First-principles data

crystal	symmetry	case	theory	calculated smallest direct gap [eV]
RbKS (010)	No. 62	thickness t = 9.9 Å	DFT-HSE06	2.485
HfZrS4	C2/c	sheet, 1 layer	rev-vdW-DF2	1.256